Calculated properties

[GGA-PBEsol] Ag3Cd2BiO6 (space group C2/m): θD from the mean sound velocity = 227.3 K
[r²SCAN] In3AlNP3 (space group Amm2): θD from the mean sound velocity = 328.9 K
[GGA-PBEsol] Cu3VS3Te (space group R3m): θD from the mean sound velocity = 290.2 K
[HSE] TaPtGe (space group P21/m): θD from the mean sound velocity = 306.1 K
[HSE] CaCu2Ga (space group R-3m): θD from the mean sound velocity = 306.9 K
[r²SCAN] Sr2Au2InGa5 (space group C2): θD from the mean sound velocity = 234.5 K
[GGA-PBEsol] SrPtCuZn (space group R3m): θD from the mean sound velocity = 224.3 K
[r²SCAN] Sr2Ca3Ir2 (space group C2/m): θD from the mean sound velocity = 195.5 K